crystal	case	theory	remark	quadrupole coupling C_Q of ¹¹⁵In [MHz]	field-gradient asymmetry η
a-In–Ga–Zn–O with cation ratio In:Ga:Zn = 4:2:3	In atom (bonded to 6 O; 3.51 Å from the defect) at interstitial H (charge +1; as a hydroxyl; nearest metals Zn at 2.3 Å, Zn at 2.4 Å, Zn at 2.4 Å, In at 2.5 Å and Ga at 3.0 Å)	r2SCAN	such values missed their lab check, which had only other elements; a learned potential made the glass	292	0.59
a-In–Ga–Zn–O with cation ratio In:Ga:Zn = 2:1:2	In atom (with a share of the trapped electrons; neighbours O at 2.08, 2.12, 2.25 and 2.31 Å; nearest metal In at 2.93 Å; 2.76 Å from the defect) at interstitial H (charge -1; as a hydroxyl; nearest metals Zn at 2.4 Å, Ga at 2.5 Å, Ga at 2.6 Å, In at 2.8 Å and Ga at 2.8 Å)	HSE06 on r2SCAN geometries	such values missed their lab check, which had only other elements; a learned potential made the glass; the structure isn't a minimum in HSE06; it may ionize in a larger cell; metals trap two of the electrons, and in HSE06 such forms are almost never as stable as charge +1; includes a lasting rearrangement of the glass; the sign means little, as η is near 1	220	0.84
amorphous In2O3	In atom (bonded to 6 O at 2.04 to 2.34 Å), defect-free, quenched sample 3	r2SCAN	such values missed their lab check, which had only other elements; a learned potential made the glass	-237	0.58
InGaZnO4 (amorphous, quench rate = 3 K/ps)	In atom (neighbours O at 2.08, 2.12, 2.22 and 2.55 Å; H at 1.73 Å; nearest metal Zn at 3.09 Å; 1.73 Å from the defect) at an O vacancy holding two H (charge 0; as two H on metals; the missing O was bonded to 1 In, 1 Ga and 1 Zn; nearest metals Zn at 2.1 Å, In at 2.1 Å, Zn at 2.7 Å, Ga at 3.0 Å and Ga at 3.1 Å)	r2SCAN	such values missed their lab check, which had only other elements; a learned potential made the glass	323	0.62